Simulation summary

zinc-blende gallium(III) antimonide (No. 216), F replacing Sb, charge-neutral defect, F relaxed from the lattice site to an interstitial-like position next to a vacancy / GGA-PBEsol (remark: from a small supercell, whose images affect the defect strongly; the host's gap nearly or wholly closes in this functional; sensitive to a small gap between the defect's levels) / F–Ga stretching force constant for the 2 nearest Ga atoms among the neighbors of F and of its initial site 1.7 eV/Å² / stretching constant k(F–Ga) for the 3rd nearest Ga among atoms neighboring F or its starting site -0.2 eV/Å² / stretching constant k(F–Ga) for the 4th nearest Ga among atoms neighboring F or its starting site 0.2 eV/Å²